{"formula": "zirconium tin oxide (ZrSn2O6)", "sg": "P-31m", "case": "neutral tin vacancy defect (v_Sn), 27-atom host supercell", "xc": "TASK", "total magnetic moment per cell [Bohr magnetons]": 4, "largest atomic spin magnetic moment [Bohr magnetons]": 0.476}